Calculated properties

Q: What does r2SCAN give for an In atom (bonded to 5 O; to 6 O without the defect; 2.88 Å from the defect) at interstitial H (charge -1; as a hydroxyl; nearest metals Zn at 2.2 Å, Zn at 2.5 Å, Zn at 2.6 Å, In at 2.8 Å and In at 2.9 Å) in amorphous InZnO_x (In/Zn = 1/2) (remark: not checked against measurements; a learned potential made the glass; it may ionize in a larger cell; metals trap two of the electrons, and in HSE06 such forms are almost never as stable as charge +1; without the cell's charged background, about 0.2 eV higher per unit of positive charge; with the core hole its sign may differ)?
A: The initial-state chemical shift of the In 1s binding energy from its mean in the defect-free film is 0.03 eV and the initial-state In 1s core-level binding energy shift relative to the same atom in the defect-free structure is 0.03 eV.

Q: What does RPBE//r2SCAN+rVV10 give for the etch step *TaO + *F → TaOF(g) (the Ta is an adatom, and takes F from the terrace) on F-covered Ta(110) (0.8 F atoms per nm² on the terrace) (in-plane supercell area: 1.23 nm2) (remark: not checked against measurements; a higher saddle may lie on the way; its electronic state is in doubt)?
A: The kinetic barrier is 0.21 eV.

Task: estimate the r2SCAN on HSE06 geometries result for La(Hf)–Zr(Hf) in monoclinic hafnium oxide [P2_1/c, monoclinic] (charge +2, spin 3/2, about C1 symmetry, nucleus: La with 7 O at 2.34 to 2.42 Å, part of the defect, 4.31 Å from the atom with the most spin).
Answer: atomic spin population (Voronoi partitioning) 0.043 electrons

Task: estimate the ωB97M-V/SMD//B3LYP-D4 result for the bond-cleaving attack of F⁻ in water on the Hf–N bond of HfF3-NH2 (a model cluster for an oxidized Hf nitride surface) (3 added explicit waters, c(etchant) = 1 mol/L, via initial addition of the new group to the metal) (remark: this method missed its lab check; includes the metal's uptake of water; the metal may hold too few waters).
Answer: electronic energy ΔE of the prereaction complex referenced to the free reactants -220.4 kJ/mol, electronic energy of transition state 1 (hafnium–fluorine bond formation) referenced to the infinitely separated reactants -203.0 kJ/mol, ΔEel of the intermediate vs. separated reactants (scissile bond intact, new non-aqua ligand on the metal) -263.5 kJ/mol, second-step (Hf–N bond scission) transition-state electronic energy relative to the reactants at infinite separation -217.9 kJ/mol and ΔEel(separated reactants → product complex) -262.6 kJ/mol

Task: estimate the HISS + transition-state theory with a kT/h prefactor result for a Si dangling bond (backed by two O and one Ge) near the interface of SiO2 on Ge(001) (1.1 Å into the amorphous SiO2 from interface 2, total charge 0, reaction: Si• + H2 → Si-H + H) (remark: one path at one site in one model; the dangling bond's spin starts on another atom; the bonds that change differ from those named; the released atom ends up bonded, not free; the same calculation in HSE06 missed its lab check).
Answer: base-10 logarithm of the zero-point-corrected forward rate in s⁻¹ at 125 °C -5.1, base-10 logarithm of the zero-point-corrected forward rate in s⁻¹ at 400 °C 2.5, zero-point-corrected log10 of the reverse reaction rate in s⁻¹ at 125 °C -2.6 and zero-point-corrected log10 of the reverse reaction rate in s⁻¹ at 400 °C 4.0

Task: estimate the collision-limit rate theory on r2SCAN-D4//ωB97X-D3(BJ) result for the gas-phase abstraction SiH(CH3)3 + Br → SiH(CH2)(CH3)2 + HBr (remark: no saddle was found, and the real rate may be far lower; a second search found a slower path, over a saddle).
Answer: upper bound on log10(k∞/cm³ molecule⁻¹ s⁻¹) at 100 °C -12.9, upper bound on log10(k∞/cm³ molecule⁻¹ s⁻¹) at 200 °C -11.7, upper bound on log10(k∞/cm³ molecule⁻¹ s⁻¹) at 300 °C -10.8 and upper bound on log10(k∞/cm³ molecule⁻¹ s⁻¹) at 400 °C -10.3

Q: What does r2SCAN with HSE06 band edges give for an Ag-for-Dy substitution in bixbyite Dy2O3 (on the 8a site with 6 O neighbours at a mean 2.28 Å, in the growth that favours it most, with chemical potentials relative to the elements of 0 eV for Ag and -7.83 eV for Dy) (remark: an unsure finite-size correction; the guest's 4f shell is frozen; not checked against measurements)?
A: The E_form at the VBM (q = -4) is 18.49 eV.

Task: estimate the rev-vdW-DF2 result for a bilayer of GaSe-type In2SeTe (Se-In-In-Te from the bottom) on GaSe-type In2SeTe (Te-In-In-Se from the bottom) sliding from AbbA BaaB to AbbA CbbC stacking (stacking sequence read from the bottom up, capital letters denote anions) (remark: not checked against measurements).
Answer: lattice parameter fixed to that of the isolated monolayer 4.183 Å